## SrPtZn<sub>4</sub> (P-6m2)
GGA-PBEsol results
volume per atom: 17.9 Å³/atom

## PtPd (Pmmn)
SevenNet-l3i5 (machine-learned potential) results
volume per atom: 15.5 Å³/atom

## CaLaFe4Si4 (P4/mmm)
HSE results
volume per atom: 15.7 Å³/atom

## Pt7Ni5 (Pmm2), +2% biaxial strain in the (010) plane
GGA-PBEsol results
volume per atom: 13.6 Å³/atom